Calculated properties

AlCpCl2 adsorbed on Al-terminated RuAl(100) by r2SCAN+rVV10//rev-vdW-DF2 (remark: the same calculation in rev-vdW-DF2 missed its lab check) -> adsorption energy ΔE_ads (exothermic negative) -2.42 eV, formation energy referenced to solid Al and gas-phase CH₄, HCl and H₂ 1.80 eV
Co on S's site in free-standing monolayer 2H-MoS2 by hybrid DFT (HSE06) (remark: such sites, shapes and spins missed their lab check) -> d(Co–Mo) to the nearest neighbour at q = -1 2.62 angstrom, Bader (QTAIM) charge of the Co atom, q = -1 0.34 e
GaBr₂⁺ + H + 2e⁻ channel in electron ionization of gaseous GaHBr₂ by PBE0-D3(BJ)//ωB97X-D3(BJ) (remark: not checked against measurements) -> thermochemical reaction threshold ΔE(0 K) 10.88 eV
the reaction CH3C(O)CHC(CH2)O* → CH3C(O)CHCCH2* + O* on Al/Ir-terminated IrAl(110) by rev-vdW-DF2 -> d_TS(C-O), breaking bond 1.79 angstrom, magnitude of the imaginary vibrational wavenumber at the saddle point, slab kept rigid 387 1/cm, net Bader charge of the adsorbate at the transition state -2.10 e, zero-point energy correction to the forward activation energy -0.09 eV